We ran PBEsol on beta-Sn3N4 (P63/m) and found that its energy of formation is 0.20 eV per atom.
When Cu$_2$SnCdSe$_4$ (C2) is calculated with r²SCAN+D3(BJ) (remark: doubtful: it includes the strain energy of another functional's geometry), the energy of formation is -0.29 eV per atom.
When CuAuSn8 (C222) is calculated with r²SCAN, the energy of formation is 0.08 eV per atom.
We ran PBE+D3(BJ) on ordered In$_{0.4}$Ga$_{0.6}$N (C2) (remark: doubtful: it includes the strain energy of another functional's geometry) and found that its energy of formation is -0.30 eV per atom.
When TiScAl2O6 (R3) is calculated with revPBE (remark: doubtful: it includes the strain energy of another functional's geometry), the energy of formation is -2.83 eV per atom.
When TaNb3N4 (C2/m) is calculated with PET-OMat-S (machine-learned potential), the energy of formation is -0.96 eV per atom.
We ran r²SCAN on SnZnO$_3$ (R32) and found that its energy of formation is -1.72 eV per atom.
We ran PBEsol on Mg4Hf2SnSiN8 (P1) (remark: doubtful: it includes the strain energy of another functional's geometry) and found that its energy of formation is -1.07 eV per atom.
When CrFeTl$_2$F$_7$ (Imma) is calculated with PBE+U, the energy of formation is -2.58 eV per atom.
We ran PBEsol on BiAlO$_4$ (P-42$_1$m) and found that its energy of formation is -1.63 eV per atom.
We ran MACE-MPA-0 (machine-learned potential) on GeSi$_4$C$_4$Sn (P3m1) (remark: doubtful: it relaxed to a cell whose proportions differ from the given one's by over 8%) and found that its energy of formation is 0.16 eV per atom.
We ran PET-OMat-S (machine-learned potential) on Co$_2$Fe$_3$Ti (Cmmm) and found that its energy of formation is -0.12 eV per atom.
We ran PET-MAD-S 1.6 (machine-learned potential) on Sn$_2$Ge$_3$SiN$_8$ (Pm) and found that its energy of formation is -0.16 eV per atom.
When CuTa (P4/mmm) is calculated with PBE, the energy of formation is 0.13 eV per atom.
When MoZrLi$_2$O$_6$ (R3) is calculated with PBEsol, the energy of formation is -2.49 eV per atom.
When NiSi2 (Fm-3m) is calculated with RPBE, the energy of formation is -0.27 eV per atom. As measured, NiSi2 (Fm-3m) has a formation enthalpy of -86.5 kJ/mol, or -0.299 eV/atom (298 K).